Calculated properties

filled beta-cristobalite-type CsTaN2 [Fd-3m, No. 227]; r2SCAN meta-GGA (remark: doubtful); hole mass (harmonic mean over directions) 0.516 m_e
rhombohedral Na2Li2SrP2 [R-3m, No. 166]; r2SCAN meta-GGA (remark: doubtful); hole mass (harmonic mean over directions) 0.484 m_e
tetragonal ordered In0.5Ga0.125Al0.375As [I-4m2, No. 119]; r2SCAN meta-GGA; hole mass (harmonic mean over directions) 0.141 m_e
orthorhombic B3N2P [Imm2, No. 44]; GLLB-SC (remark: doubtful); hole mass (harmonic mean over directions) 0.381 m_e
RbBiSeTe [R3m]; r2SCAN meta-GGA (remark: doubtful); hole mass (harmonic mean over directions) 1.367 m_e
Li2CaOS [P4/mmm]; r²SCAN+D4; hole mass (harmonic mean over directions) 0.761 m_e
orthorhombic Na2CdBr4 [Cmmm, No. 65]; TASK (remark: doubtful); hole mass (harmonic mean over directions) 2.899 m_e
rhombohedral MgLaNS [R3m, No. 160]; r2SCAN meta-GGA (remark: doubtful); hole mass (harmonic mean over directions) 1.042 m_e
rhombohedral LuCoH6 [R-3m, No. 166]; GAM; hole mass (harmonic mean over directions) 0.341 m_e; shear modulus (Hill average) 41.95 GPa; Young's modulus (Hill average) 105.5 GPa; elastic constant C11 161.2 GPa; elastic constant C12 45.21 GPa
NiRe2O8 [P-3m1]; r²SCAN+rVV10; hole mass (harmonic mean over directions) 3.390 m_e; largest spin moment on one atom 1.707 μB
trigonal ordered Na0.5Li0.5VS2 [P-3m1, No. 164]; DFT (PBEsol); hole mass (harmonic mean over directions) 1.064 m_e; shear modulus (Hill average) 58.50 GPa; Young's modulus (Hill average) 142.8 GPa; elastic constant C11 181.1 GPa; elastic constant C12 49.96 GPa
Ag2PbSe2O8 [R-3m]; r2SCAN meta-GGA (remark: doubtful); hole mass (harmonic mean over directions) 3.757 m_e